Simulation summary

Formula; System; Method; Remark; Hill bulk modulus [GPa]; Hill shear modulus [GPa]
barium and tungsten co-doped Hf0.5Zr0.5O2, monoclinic P21/c polymorph, 3.12% and 3.12% of cation sites respectively; stress-free, Hf15Zr15BaWO64 SQS supercell, one configuration; r2SCAN+rVV10; not checked against measurements; 161; 93